Calculated properties

Task: estimate the HSE result for LuAuTe₂ (lutetium gold telluride) (R3̄m) (constrained to the ScAuTe₂ lattice).
Answer: computed band-gap energy 1.23 eV

Task: estimate the HISS result for IrCu3 (Pmm2).
Answer: computed band-gap energy 0.00 eV

Task: estimate the DSH+SOC result for Ga5InN6 (P3m1).
Answer: computed band-gap energy 2.14 eV

Q: What does GGA-PBEsol give for Nb (Fddd) (under biaxial strain of -0.75% in the (010) plane)?
A: The computed band-gap energy is 0.00 eV.
In experiments on unstrained Nb (phase not stated), the band gap is 0 eV (a metal, no gap).

Task: estimate the r2SCAN-L result for InGaAl2P4 (I-4).
Answer: computed band-gap energy 1.93 eV

Q: What does DD-RSH-CAM give for SrSnV2O8 (P-3m1) (-1.5% biaxial strain in the (11-20) plane)?
A: The computed band-gap energy is 6.86 eV.

Task: estimate the HISS result for YTi₂Al₆ intermetallic (P6/mmm) (constrained to the YSc₂Al₆ lattice).
Answer: computed band-gap energy 0.00 eV

Q: What does GAM give for O1 Po1 Sr2 (P4/nmm)?
A: The computed band-gap energy is 1.61 eV.

Task: estimate the HISS result for Cs4AuI2Cl (P2/m).
Answer: computed band-gap energy 4.00 eV

Q: What does B1WC give for Mg₂CdZnO₄ (magnesium cadmium zinc oxide) (R3m)?
A: The computed band-gap energy is 2.90 eV.

Q: What does HSE12 give for C1 Ge3 Hf1 Si3 (R3m)?
A: The computed band-gap energy is 0.57 eV.

Task: estimate the HSE result for LaY₃Se₆ (lanthanum yttrium selenide) (Fdd2).
Answer: computed band-gap energy 2.19 eV

Q: What does HSE give for Cd3 Mg1 S2 Se2 (R3m) (P = 3 GPa)?
A: The computed band-gap energy is 1.92 eV.

Q: What does AM05 give for Li₂LaScTe₄ (lithium lanthanum scandium telluride) (P2/m)?
A: The computed band-gap energy is 0.73 eV.

Q: What does DD-RSH-CAM give for chalcopyrite ZnGeP₂ (I4̄2d)?
A: The computed band-gap energy is 1.85 eV.
In the lab, it shows a band gap of 2.2 eV (chalcopyrite, 298 K).

Q: What does LDA give for ScGaAlN3 (Imm2) (at 2.5 GPa)?
A: The computed band-gap energy is 1.56 eV.

Task: estimate the GGA-PBEsol result for PtAgBi2 (P-3m1).
Answer: computed band-gap energy 0.00 eV

Task: estimate the HSE12 result for Li₄CaSb₂ (lithium calcium antimonide) (R3̄m).
Answer: computed band-gap energy 1.43 eV

Q: What does HSE give for ScInSnAl intermetallic (Pmmm)?
A: The computed band-gap energy is 0.00 eV.

Q: What does GW (G₀W₀@r2SCAN) give for SrAg2S2 (P-3m1)?
A: The computed band-gap energy is 1.86 eV.

Task: estimate the HSE result for Al3 Ca3 Co1 Cu2 Sr3 (Cm).
Answer: computed band-gap energy 0.00 eV

Q: What does GLLB-SC give for ordered Si₀.₅Ge₀.₅ (P6̄m2) (+2.4% shear deformation between [0001] and [112̄0])?
A: The computed band-gap energy is 0.69 eV.
Measurements on Si0.5Ge0.5 (alloy, amorphous) find an optical gap of 1.45 eV (film, hydrogenated a-Si,Ge:H, about 50 at.% Ge, glow discharge, Tauc plot).

Task: estimate the LDA result for NiCuAg3 (Cm).
Answer: computed band-gap energy 0.00 eV

Q: What does WC give for CsKS (cesium potassium sulfide) (R3̄m)?
A: The computed band-gap energy is 2.13 eV.

Q: What does OFR2 give for C2 Cd1 P1 Ti4 (P6̄m2) (constrained to the Ti₄InC₂P lattice)?
A: The computed band-gap energy is 0.00 eV.

Q: What does HSE give for HgCdSe2 (P3m1)?
A: The computed band-gap energy is 0.50 eV.

Task: estimate the GGA-PBEsol result for FrMnBr3 (P63/mmc) (remark: not the ground state).
Answer: computed band-gap energy 0.90 eV

Task: estimate the HSE result for tetragonal zircon BiVO4 (I41/amd).
Answer: computed band-gap energy 3.86 eV

Q: What does HSE give for BeZn2Se3 (P3m1) (at 1 GPa)?
A: The computed band-gap energy is 3.02 eV.

Q: What does HSE give for RbScTe2 (R-3m) (+1% uniaxial strain along [1-100])?
A: The computed band-gap energy is 1.64 eV.

Q: What does HSE give for RbAgO2 (Pmmm) (on the lattice of KAgO2)?
A: The computed band-gap energy is 2.47 eV.

Task: estimate the HISS result for CaCuGe (calcium copper germanide) (P6̄m2).
Answer: computed band-gap energy 0.00 eV